Calculated properties

[HSE06 + SOC] GaAs0.875P0.125/In0.3125Al0.6875As0.3125P0.6875 interface (substrate: GaAs(001)): E_c(second layer) - E_c(first layer) = 0.059 eV